Computed values

CoCsO<sub>2</sub> [P2<sub>1</sub>/c] | r2SCAN+U+rVV10 | ΔH<sub>f</sub> -1.40 eV per atom
Ti7Al6 [R-3m] | DFT-r2SCAN | ΔH<sub>f</sub> -0.35 eV per atom
Sb3O3S [R-3] | DFT-r2SCAN | ΔH<sub>f</sub> -0.90 eV per atom
melilite-type Be<sub>2</sub>Er<sub>2</sub>GeO<sub>7</sub> | r2SCANh | ΔH<sub>f</sub> -3.18 eV per atom
TaTiSe [P4/nmm] | r2SCAN+rVV10 | ΔH<sub>f</sub> -0.86 eV per atom
InTe (indium monotelluride) [P6<sub>3</sub>/mmc] | r2SCAN+rVV10 | ΔH<sub>f</sub> -0.44 eV per atom; vs measured: InTe (I4/mcm): formation enthalpy = -17.2 kcal/mol (298 K)
PtZr<sub>2</sub>Si<sub>2</sub> [Immm] | DFT-r2SCAN | ΔH<sub>f</sub> -1.10 eV per atom
ReGd<sub>2</sub>C<sub>2</sub> [Pnma] | r2SCAN+rVV10 | ΔH<sub>f</sub> -0.48 eV per atom
tetragonal thallium monoselenide | r2SCAN+rVV10 | ΔH<sub>f</sub> -0.37 eV per atom; vs measured: formation enthalpy = -61 kJ/mol, or -0.316 eV/atom (α, 298.15 K, electrochemical cell)
AlZnAsSe [Pmn2<sub>1</sub>] | DFT-HSE06 | ΔH<sub>f</sub> -0.74 eV per atom
Ca2AlSi3 [Imm2] | DFT-r2SCAN | ΔH<sub>f</sub> -0.42 eV per atom
KClO<sub>4</sub> (potassium perchlorate) [F-43m] | DFT-HSE06 | ΔH<sub>f</sub> -0.59 eV per atom; vs measured: KClO4 (Pnma): formation enthalpy = -103.2 kcal/mol (single crystal, 298 K)